When a single Cu adatom at a square-microfacet (A-type) step on the Ti(0001) surface is calculated with r2SCAN+rVV10, the step attachment energy at the ascending step edge, relative to the terrace (negative if bound to the step) is -0.688 eV.